First-principles data

With r²SCAN+U, we obtain for monoclinic Fe2(PO4)Cl in C2/c a net magnetization of 0.25 μB per atom.
With r²SCAN, we obtain for rhombohedral Cd2ZnPuO6 in R3 a compression modulus of 138 GPa.